Calculated properties

[HSE12s] hcp Ag (P6₃/mmc, No. 194), +4.5% shear strain between [0001] and [11-20]: calculated band gap = 0.0 eV [observed: unstrained Ag (phase not stated): band gap 0 eV (a metal, no gap)]